Simulation summary

MACE-MPA-0 (machine-learned potential) gives Ag2La3 [Fmmm, orthorhombic] an elastic constant C44 of 20.69 GPa, a Poisson's ratio (Hill average) of 0.300, a longitudinal speed of sound in a polycrystal of 2.877 km/s, a transverse speed of sound in a polycrystal of 1.538 km/s and an elastic Debye temperature of 165.2 K. r2SCAN+rVV10 gives a Re-on-W substitution (ReW) in Al5WNbTi [P4/mmm, tetragonal] (on 1 of 4 sublattice sites) a density of states within about 0.4 eV of the Fermi level of 0.550 states/eV per atom. DFT (PBEsol) gives Al4PAsSb2 [P3m1] (remark: without LO-TO splitting) a highest zone-center phonon frequency of 412 cm⁻¹. DFT (PBEsol) predicts that the (010) surface of HfFe2Si2 [Pbcm, orthorhombic] (slab thickness = 10.4 Å) (remark: doubtful) has a theoretical band gap of 0.00 eV. rMS-RPBEl gives a neutral Pd-on-Sc antisite defect (PdSc) (11-fold site) in Pd2Sc5As [Fmmm, orthorhombic] (supercell size: 32 atoms) a density of states within about 0.4 eV of the Fermi level of 0.831 states/eV per atom. DFT (PBEsol) gives Ge4SeTe2S [Cm, monoclinic] (remark: doubtful) an onset of strong absorption (10 per μm) of 0.730 eV and a refractive index at 589 nm of 3.730. DFT (r2SCAN) predicts that a two-dimensional (2D) nanosheet of AlSe (aluminum monoselenide) has an electron affinity of 3.12 eV. WC gives a P-on-Se substitution (PSe) (site 2 of 3) in Ba2Se3S [P1, triclinic] (on 1 of 18 sublattice sites) (remark: doubtful: it includes the strain energy of another functional's geometry) a substitution energy of 1.24 eV. SevenNet-l3i5 (machine-learned potential) predicts that a neutral Ge-site vacancy (VGe) (next to 3 Te) in Ge2Bi2STe4 [R3m, rhombohedral] (36-atom simulation cell, with respect to the elemental phases) (remark: doubtful: it includes the strain energy of another functional's geometry) has a formation energy of 0.28 eV. DFT (PBEsol) predicts that Zn substituting for Mg (13-fold site) in Mg4CuIn [C2/c] (1 in 16) has a substitution energy of 0.38 eV. GAM predicts that a P-on-O substitution (PO) in PbCdO3 [R-3, rhombohedral] (on 1 of 18 sublattice sites) has a theoretical gap between filled and empty levels of 0.000 eV. GW (G₀W₀@PBE) predicts that a Hg-on-Zn substitution (HgZn) (site 3 of 4) in Zn8S7Se [P-4m2, tetragonal] (6.25% Hg-doped) has a theoretical widest gap near the Fermi level of 2.610 eV and a theoretical gap between filled and empty levels of 2.610 eV. WC gives a neutral Sb-on-S antisite defect (SbS) in La4SbSe2S [Imma, orthorhombic] (32-atom simulation cell, with respect to the elemental phases) (remark: doubtful: it includes the strain energy of another functional's geometry) a formation energy of 1.84 eV. hybrid DFT (HSE06) predicts that a Cr-on-Y substitution (CrY) in YNiO3 (yttrium nickelate) [Pnma, orthorhombic] (on 1 of 8 sublattice sites) has a net spin moment of the cell of 11 μB and a largest spin moment on one atom of 2.585 μB. DFT (r2SCAN) predicts that PdNiGe [P-62m, hexagonal] has a volume of 13.5 Å³ per atom. rev-vdW-DF2 predicts that a (001)-oriented slab of AlIrMo (approximately 11 Å in thickness, {10-10}-oriented with respect to the parent hexagonal axes) has a work function of 5.16 eV. hybrid DFT (HSE06) gives Sn2Zn2KRb3 [Pm, monoclinic] a theoretical widest gap near the Fermi level of 0.767 eV and a theoretical gap between filled and empty levels of 0.767 eV. r2SCAN+D3(BJ) gives a Cl-on-S substitution (ClS) (site 7 of 7) in W4S7Te [Pm, monoclinic] (on 1 of 28 sublattice sites) a lattice constant a of 5.534 Å, a lattice constant b of 3.208 Å, a lattice constant c of 12.78 Å, a mean distance from the doped site to its 3 nearest neighbours of 2.503 Å and a change in volume per atom of -0.245 %. DFT (r2SCAN) predicts that a neutral S-site vacancy (VS) (2-fold site) in Ga3In2P3S3 [Pm, monoclinic] (supercell size: 33 atoms) has a mean outward shift of the defect site's first shell of neighbours of -0.365 Å and a largest shift of a host atom of 0.431 Å. DFT (PBEsol) gives the (10-10) surface of CdZn2S3 [P31m] (5.8 Å film) a surface energy of 0.46 J/m². HSE12s predicts that a neutral Pb-site vacancy (VPb) (site 2 of 3) in SnPb5Se6 [P-3m1, trigonal] (supercell size: 36 atoms) (remark: doubtful: a hybrid seldom loses a moment, so this one has probably kept a false state from its start) has a theoretical widest gap near the Fermi level of 0.672 eV, a net spin moment of the cell of 0.000 μB and a largest spin moment on one atom of 0.000 μB. optPBE-vdW predicts that a B-on-Ge substitution (BGe) in Ba2GeP2 [P21/c, monoclinic] (on 1 of 8 sublattice sites) has a net spin moment of the cell of 0.998 μB and a largest spin moment on one atom of 0.108 μB. DFT (r2SCAN) gives a neutral N-site vacancy (VN) (site 3 of 5) in Mo3WTaN5 [P3m1, trigonal] (40-atom simulation cell, with respect to the elemental phases) (remark: doubtful) a formation energy of 2.31 eV. rev-vdW-DF2 predicts that the (100) surface of D022 niobium trialuminide (slab thickness = 9.6 Å) has a density of states within about 0.2 eV of the Fermi level of 0.468 states/eV per atom. DFT (r2SCAN) gives InZr4N2 [Cmcm, orthorhombic] a lattice constant a of 3.432 Å, a lattice constant b of 11.42 Å and a lattice constant c of 11.83 Å. HSE12 predicts that a (001) film of TiCo (about 8 Å thick) has a work function of 4.53 eV. DFT (r2SCAN) predicts that Au6Zr2Sc [C2/m, monoclinic] has a formation energy of -0.69 eV per atom. HISS predicts that the (100) surface of Zn5S2SeTe2 [I-4m2] (8.1 Å film) has a theoretical smallest direct gap of 2.688 eV. optB88-vdW gives the (010) surface of CdZnSeTe [Cc] (8.6 Å film) (remark: doubtful: it includes the strain energy of another functional's geometry) a surface energy of 0.42 J/m². MS0 gives PdY [P21/m, monoclinic] a density of states within about 0.4 eV of the Fermi level of 0.630 states/eV per atom. v2-sregTM predicts that Pd5Au2Sb [I4/mmm] has a density of states within about 0.2 eV of the Fermi level of 0.427 states/eV per atom. r2SCAN+rVV10 predicts that AgSc6Te2 [P-62m, hexagonal] has a formation energy of -0.70 eV per atom.